Simulation summary

[PBEsol+D3] GaIn3As4 [P3m1, #156], point defect Ga(In)^0 (site 2 of 3), supercell size: 32 atoms, reference: pure elements (remark: doubtful: it includes the strain energy of another functional's geometry): formation energy = -0.14 eV
[r2SCAN+SOC] W5Nb11 [Pm-3m, #221], point defect Vac(Nb)^0 (next to 3 Nb and 5 W), 32-atom host supercell, W-rich regime (remark: doubtful: it includes the strain energy of another functional's geometry): formation energy = 3.92 eV
[PBEsol] Al5InAs6 [C2, #5], point defect Vac(As)^0 (next to 4 Al), supercell size: 48 atoms, reference: pure elements: formation energy = 3.93 eV
[r2SCAN] Al5MoNbTi [P4/mmm, #123], point defect Al(Mo)^0, supercell size: 32 atoms, reference: pure elements: formation energy = -0.82 eV
[rSCAN] NbHf3C2Si2 [P3m1, #156], point defect Hf(Nb)^0, supercell size: 32 atoms, reference: pure elements (remark: doubtful: it includes the strain energy of another functional's geometry): formation energy = -0.59 eV
[rev-vdW-DF2] PdBaTe [P-6m2, #187], point defect Vac(Te)^0 (site 2 of 2), supercell size: 36 atoms, reference: pure elements (remark: doubtful: it includes the strain energy of another functional's geometry): formation energy = 3.83 eV
[r2SCAN] YWN3 [Cmcm], neutral N vacancy (4-fold site), 30-atom cell, from the pure elements: formation energy = 3.40 eV
[r2SCAN] Sr5Si2As [I4/mcm], neutral Si vacancy, 32-atom cell, from the pure elements: formation energy = 2.28 eV
[HSE06] ZnCd2Te3 [Pm, #6], point defect Vac(Te)^0 (site 4 of 6), supercell size: 24 atoms, reference: pure elements (remark: doubtful: it includes the strain energy of another functional's geometry): formation energy = 2.91 eV
[PET-OMat-S (machine-learned potential)] Ga4CoIr2 [R-3m, #166], point defect Co(Ga)^0 (13-fold site), supercell size: 28 atoms, reference: pure elements: formation energy = 1.05 eV
[r2SCAN] V4C2Si [Cmcm, #63], point defect Va(V)^0 (3-fold site), supercell size: 42 atoms, reference: pure elements: formation energy = 3.34 eV
[r2SCAN] Pd3Te4 [C2/m, #12], point defect Vac(Pd)^0 (7-fold site), 28-atom host supercell, Pd-rich regime: formation energy = 1.02 eV
[r2SCAN] Ni3Co3ZrGe6 [P31m, #157], point defect Vac(Co)^0, supercell size: 39 atoms, reference: pure elements: formation energy = 0.65 eV
[r2SCAN] ZnCePO [R-3m, #166], point defect Vac(P)^0, supercell size: 32 atoms, reference: pure elements (remark: doubtful: it includes the strain energy of another functional's geometry): formation energy = 2.75 eV
[r2SCAN] Sr2CaPt6PdB2 [P-1], neutral Pt vacancy, 36-atom cell, from the pure elements: formation energy = 2.35 eV
[PBEsol] BaLaPd2As2 [P-3m1], neutral Pd-on-As antisite, 24-atom cell, from the pure elements: formation energy = 2.14 eV
[r2SCAN+rVV10] Co3IrSi2 [Pmc21, #26], point defect Co(Ir)^0, supercell size: 24 atoms, reference: pure elements (remark: doubtful: it includes the strain energy of another functional's geometry): formation energy = 0.43 eV
[BLYP] ZrHf3C2N2 [R3m, #160], point defect Vac(C)^0 (next to 6 Hf), supercell size: 32 atoms, reference: pure elements (remark: doubtful: it includes the strain energy of another functional's geometry): formation energy = 2.36 eV
[r2SCAN] Ba2F2BrI [P4mm, #99], point defect F(i)^0, supercell size: 24 atoms, reference: pure elements: formation energy = -1.15 eV
[r2SCAN+SOC] Mo8WTa3 [P1, #1], point defect Vac(Ta)^0 (site 1 of 3), supercell size: 24 atoms, reference: pure elements (remark: doubtful: it includes the strain energy of another functional's geometry): formation energy = 4.43 eV
[PET-OMat-S (machine-learned potential)] PtYSi [Pnma, #62], point defect Vac(Pt)^0, supercell size: 24 atoms, reference: pure elements: formation energy = 3.05 eV
[r2SCAN] Zn4SSeTe2 [Pmm2, #25], point defect Vac(S)^0, supercell size: 32 atoms, reference: pure elements: formation energy = 3.93 eV
[vdW-DF-cx] Al3NiIr2Y3 [P31m, #157], point defect Vac(Y)^0, supercell size: 27 atoms, reference: pure elements (remark: doubtful: it includes the strain energy of another functional's geometry): formation energy = 4.05 eV
[r2SCAN+SOC] Mg2Sc2Au2AgZn [P-4m2], neutral Au vacancy (site 2 of 2), 32-atom cell, from the pure elements (remark: doubtful: it includes the strain energy of another functional's geometry): formation energy = 2.44 eV